First-principles data

Q: What does RPBE give for an O vacancy in the interface region of SiO₂ on Si(001), model 2 (1.4 Å into the Si from interface 1, total charge 0, reaction: Si-Si + H2O → Si-OH + H-Si) (remark: one path at one site in one model; may include a change elsewhere in the stack; not checked against measurements)?
A: The E_IS relative to neutral site + H₂O(g) is 0.49 eV, the E_TS relative to neutral site + H₂O(g) is 1.71 eV and the final-state energy on the reaction path, measured from the unreacted neutral site and isolated H₂O is 0.56 eV.